[PBE] Sc2GeHfO7 in Cm, +1% biaxial strain in the (001) plane: hole effective mass (harmonic mean over directions) = 3.240 m₀, total energy per atom referenced to zero strain = 1.651 meV/atom, average of the two in-plane principal stresses (tension taken as positive) = 2.096 GPa
[HSE03] Zn3SeTe2 in Imm2: calculated minimum direct band gap = 1.690 eV